Simulation summary

HfZrBiAs (space group P-3m1, #164) by DFT-r2SCAN -> Bader volume averaged over Hf sites 15.5 Å^3, Bader volume averaged over Zr sites 15.6 Å^3, Bader volume averaged over Bi sites 33.7 Å^3, Bader volume averaged over As sites 26.3 Å^3
Ba2LaIn2Sb4 (space group C2/m, #12) by r2SCAN+rVV10 -> small-sphere absorption in water over the 400–700 nm range 9.7 μm²/μm³, small-sphere absorption in water over the 700–1350 nm range 4.5 μm²/μm³
Pd2SnS3 (space group P-3m1) by DFT-r2SCAN -> electric field gradient V_zz at Sn -10.2 ×10²¹ V/m², Sn-site field-gradient asymmetry parameter 0.00, electric field gradient V_zz at S -2.89 ×10²¹ V/m², S-site field-gradient asymmetry parameter 0.94, S quadrupolar coupling constant C_Q (absolute value) 4.84 MHz, frequency of the uppermost S NQR line 2.75 MHz
Rb3LaP2S8 (space group P21, #4) by r2SCAN+rVV10 -> Bader volume averaged over Rb sites 27.9 Å^3, Bader volume averaged over La sites 20.8 Å^3, Bader volume averaged over P sites 9.8 Å^3, Bader volume averaged over S sites 31.7 Å^3